At the DFT (r2SCAN) level, B6 Ni1 Sc2 (Pbam, #55) shows a nearest-neighbour spacing d(B–B) of 1.68 Å, a shortest Ni–B distance of 2.21 Å and a shortest Sc–B distance of 2.44 Å.
According to r2SCAN+rVV10, Cs2 S2 (Immm, #71) has a nearest-neighbour spacing d(S–S) of 2.11 Å and a shortest Cs–S distance of 3.47 Å.
According to r2SCAN+rVV10, As1 Sr3 (R3̄m, #166) has a shortest Sr–As distance of 3.06 Å and a nearest-neighbour spacing d(Sr–Sr) of 4.12 Å.
According to DFT (r2SCAN), Pb1 S2 Ti1 (R3̄m, #166) has a shortest Ti–S distance of 2.44 Å and a shortest Pb–S distance of 2.93 Å.
At the DFT (r2SCAN) level, Li2 Nb1 O3 (C2/m, #12) shows a shortest Nb–O distance of 1.97 Å and a shortest Li–O distance of 2.03 Å.
At the r2SCAN+rVV10 level, Ba6 N2 P1 (C2/m, #12) shows a shortest Ba–N distance of 2.67 Å and a shortest Ba–P distance of 3.08 Å.
At the DFT (r2SCAN) level, Hf1 N3 Zr5 (Cmmm, #65) shows a shortest Hf–N distance of 2.24 Å and a shortest Zr–N distance of 2.26 Å.
At the DFT (r2SCAN) level, Fe10 Hf1 La1 (Pmmm, #47) shows a nearest-neighbour spacing d(Fe–Fe) of 2.43 Å, a shortest Hf–Fe distance of 2.83 Å and a shortest La–Fe distance of 2.95 Å.
According to DFT (r2SCAN), K1 Li1 O7 S2 (P1̄, #2) has a shortest S–O distance of 1.43 Å, a shortest Li–O distance of 2.00 Å and a shortest K–O distance of 2.76 Å.
At the DFT (r2SCAN) level, Zr6Ru7Ga16 (Fm-3m) shows a shortest Ru–Ga distance of 2.53 Å and a shortest Zr–Ga distance of 2.81 Å.
According to DFT (r2SCAN), Ce2 Li3 S6 Zr1 (C2/m, #12) has a shortest Li–S distance of 2.55 Å, a shortest Zr–S distance of 2.62 Å and a shortest Ce–S distance of 2.84 Å.
According to r2SCAN+U, UW3O11 (Pmma) has a shortest W–O distance of 1.82 Å and a shortest U–O distance of 1.96 Å.